According to r²SCAN, Pb2SnZnS4 (Pm, No. 6) (at 8 GPa) has an average electron effective mass of 0.39 mₑ.

At the GGA-PBEsol level, KLuS2 (P63/mmc) shows an average electron effective mass of 0.51 mₑ.

According to r2SCAN+rVV10, silane (I-43m, No. 217) (-0.8% biaxial strain in the (111) plane) (remark: doubtful) has an average electron effective mass of 0.84 mₑ.

According to HSE06+D3, C2H8FN4O4P (Cc, No. 9) (-0.8% uniaxial strain along [001]) has an average electron effective mass of 3.17 mₑ.

According to r²SCAN, CsRbNa2Cd2O4 (C2, No. 5) (-2.4% biaxial strain in the (001) plane) has an average electron effective mass of 0.34 mₑ.

According to r²SCAN, BaSrSbBr (R3m) has an average electron effective mass of 0.43 mₑ.

According to r²SCAN, K2LiGaF6 (Fm-3m) (at 10 GPa) has an average electron effective mass of 0.75 mₑ.

At the LDA level, C6H3Cl3 (C2/c, No. 15) shows an average electron effective mass of 4.50 mₑ.